Computed values

intermetallic CuAl₅ (space group No. 10) by PBE → electronic density of states near the Fermi level (within about 0.2 eV) 0.382 states/eV per atom
ordered Hf₀.₅Zr₀.₅C (space group No. 123), using the HfTaC₂ cell parameters by r²SCAN → electronic density of states near the Fermi level (within about 0.2 eV) 0.118 states/eV per atom, unscreened plasma energy averaged over polarisation directions 3.385 eV, bare in-plane plasma frequency ωp,ab 3.385 eV, unscreened plasma frequency along c 3.384 eV, mean ρ0 × λ over crystal directions 30.14 10⁻¹⁶ Ω m², basal-plane ρλ 30.05 10⁻¹⁶ Ω m²